Calculations on dimagnesium titanate (Imma, No. 74) (-1.6% biaxial strain in the (010) plane) with HSE06 yield a volume of 10.4 Å³/atom.

Calculations on BaRu₂Ga₅ (Immm, No. 71) (+0.5% biaxial strain in the (001) plane) with r2SCAN yield a lattice constant a of 4.315 Å, a length of lattice vector b of 7.153 Å, a c lattice constant of 10.95 Å, a density of 6.758 g/cm³, a mean NN distance of 2.575 Å and a shortest center-to-vertex distance in the Ga coordination polyhedron of 2.355 Å.

With PBEsol, we obtain for SrCoPdO₆ (P-31m, No. 162) (+2% uniaxial strain along [0001]) a largest local magnetic moment (spin contribution) of 1.130 μB.

With r2SCAN, we obtain for Ta₂MnCuPt₁₂ (I4/mmm, No. 139) (+1% biaxial strain in the (001) plane) a DOS within ~0.4 eV of EF of 0.574 states/eV per atom, an electron spin polarization in an energy window around EF of 4.51 % and a largest local magnetic moment (spin contribution) of 4.164 μB.